DFT results

Ta$_2$NbSe$_4$S$_2$ (P3m1, No. 156) by r²SCAN+rVV10 → density of states at the Fermi energy including spin-orbit interaction 0.51 per eV per atom
La2Rh5ZnB2 (No. 127) by DFT-r2SCAN → Zn 3d electron count per atom (filled states) 10, Zn 3d-band center vs. E$_F$ (occupied states) -6.83 eV, B 2p electron count per atom (filled states) 2.3, B 2p-band center vs. E$_F$ (occupied states) -3.96 eV
Ra$_2$RhNbO$_6$ (Fm$\bar{3}$m, No. 225) by DFT-r2SCAN → Nb–O nearest-neighbor distance 2.01 Å, Rh–O nearest-neighbor distance 2.09 Å, Ra–O nearest-neighbor distance 2.90 Å
C$_8$H$_8$ClCuN$_2$ (P$\bar{1}$, No. 2) by r²SCAN+rVV10 → C 2p electron count per atom (filled states) 2.8, carbon 2p band centre (filled states only, valence band top at zero) -5.61 eV, Cl 3p electron count per atom (filled states) 5.6, chlorine 3p band centre (filled states only, valence band top at zero) -3.01 eV